First-principles data

We ran rev-vdW-DF2 on the band of the rock of NH2 bonded to Al (mixed with the Al-N stretch of NH2 bonded to Al; motion of the slab's own bonds; 4 modes per cell) at the reacting site before the step N-H* + Hf(NEtMe)4 → N-Hf(NEtMe)3* + HNEtMe on AlN(10-10), with one NH2 on each top Al and one H on each top N (0.9 nm² cell) (remark: less sure, as it couples to atoms that were held) and found that its harmonic freq. (intensity-weighted avg.) is 729 1/cm.
We ran ωB97M-V//r²SCAN+rVV10 on an inhibitor layer of pyrrole (bound by pyrrole + OH* → C4H4N* + H2O) on amorphous SiO2 film surface with an areal OH density of 4.1/nm² (surface cell area 1.45 nm²) (remark: r2SCAN+rVV10 missed its lab check on layers' densities and losses; one patch of a glass that a learned potential made; the slab has a lower form; this layer may not form) and found that its reaction energy per added molecule from 0 to 0.7 per nm² is 0.29 eV, its reaction energy per added molecule from 0.7 to 1.4 per nm² is 0.33 eV and its reaction energy per added molecule from 1.4 to 2.1 per nm² is 0.51 eV.
When pseudomorphic Re/Pd(111) (1 ML coverage) is calculated with r²SCAN+rVV10 (remark: the slab's magnetism may be an artefact), the WF is 5.70 eV, the d_min(first layer–Pd_sub) is 2.66 angstrom, the net Bader charge per atom of the first layer is 0.16 e, the abs(μ_spin) per atom (Hirshfeld, top layer) is 0.02 Bohr magnetons and the top-layer εd relative to EF is -0.91 eV.
When the 10-cation-layer rutile (P42/mnm) TiO2(001) slab in vacuum (uncapped, biaxial strain: -2%) is calculated with LDA on r²SCAN+rVV10 geometries (remark: not checked against measurements), the surface formation energy (mean of both faces, relative to the equally strained crystal) is 1.60 J/m2 and the absolute value of the vacuum-level discontinuity across the film is 0.08 eV.
We ran r²SCAN-D4//ωB97X-D3(BJ) on the gas-phase ion-pair formation e⁻ + SiMe(OMe)3 → SiMe(OMe)2⁺ + OCH3⁻ + e⁻ (remark: not checked against measurements) and found that its 0 K thermochemical threshold energy is 9.57 eV.
When gaseous AlCl2(Me-amd) (Me-amd: N,N'-dimethylacetamidinato) is calculated with PBE0-D3(BJ), the d(Al-Cl), centre to ligand is 2.108 angstrom, the min. d(Al-N) (central atom–ligand) is 1.894 angstrom, the maximum centre–ligand Al–N bond distance is 1.897 angstrom, the IAO atomic charge at the Al centre is 1.09 e and the q(Al) of the central atom from Bader analysis is 2.46 e.
When the wet-etch step in which HF in water breaks the In-P bond of the InP cluster model InCl2(H2O)-PH2 (3 added explicit waters, c(etchant) = 1 mol/L, via initial addition of the new group to the metal) is calculated with ωB97M-V/C-PCM//B3LYP-D4 (remark: this method missed its lab check; includes the metal's uptake of water; the metal may hold too few waters), the relative Gibbs energy of the pre-reactive complex (25 °C, separated reactants as zero) is 7.7 kJ/mol, the Gibbs energy of activation for TS1 measured from the separated reactants (In-F formation and H transfer, 25 °C) is 28.5 kJ/mol, the ΔG of the first intermediate (bond unbroken, new non-aqua ligand on the metal) vs. separated reactants at 25 °C is 14.9 kJ/mol, the G(TS2) − G(separated reactants) for H transfer at 25 °C is 65.5 kJ/mol, the Gibbs free energy of the second intermediate (bond intact, new non-water ligand on the metal) relative to the separated reactants at 25 °C is -14.7 kJ/mol and the G_rel of the 3rd TS (In-P bond-breaking step, T = 25 °C, zero at isolated reactants) is 7.0 kJ/mol.
When the gas-phase dissociation NHiPr⁺ (rearranged) → NiPr⁺ (rearranged) + H (parent molecule: isopropylaminyl radical) is calculated with ωB97M-V//ωB97X-D3(BJ) (remark: not checked against measurements), the dissociation energy (T = 0 K) is 5.25 eV.
We ran optB88-vdW//rev-vdW-DF2 on Rh(211) with adsorbed CH (remark: the same calculation in rev-vdW-DF2 missed its lab check) and found that its energy of formation from CH4(g) and H2(g) is 0.65 eV.
We ran scalar-relativistic PBE0 on an isolated neutral Cd–Hg atom pair (head-on impact, CM-frame energies, lowest electronic state obtained) (remark: not checked against measurements) and found that its closest-approach distance at 1000 eV is 0.759 angstrom and its closest-approach distance at 3000 eV is 0.558 angstrom.
When 3 atomic planes of Ta-terminated cubic (rock-salt) TaN(111) sandwiched between two bcc W(110) electrodes (bottom/middle/top, surface cell ratio 6:5:6, ε_max = 1.3%, in-plane rotation of close-packed rows between adjacent crystals 19° (lower interface), 19° (upper interface)) is calculated with PBEsol with spin–orbit coupling + Landauer transport (remark: the same calculation in r2SCAN missed its lab check on sharp joins of pure metals; an idealized interface), the RA product is 2.76 fΩ m², the mean reflection coefficient for electrons is 67.3 % and the area-normalised Landauer conductance, G/A is 0.2436 ×10¹⁵ S/m².
We ran r2SCAN on w-Al0.75Sc0.25N with 4.17% of the anion sites occupied by C and 4.17% by O (σ = 0, single SQS configuration, Al36Sc12C2N44O2) (remark: not checked against measurements) and found that its lattice parameter a is 3.239 angstrom and its lattice constant c is 4.964 angstrom.